[r²SCAN] Ca2Pd7ZnP3 (I-4m2): bulk elastic modulus = 129 GPa